Ga3Al3P2As4 (Pmm2), point defect Ge_Ga (next to 3 As and 1 P), on 1 of 6 sublattice sites by r²SCAN → lattice parameter a 3.971 Å, lattice parameter c 5.602 Å, average bond length at the dopant site (4 nearest neighbors) 2.502 Å, atomic volume change ΔΩ/Ω_0 0.982 %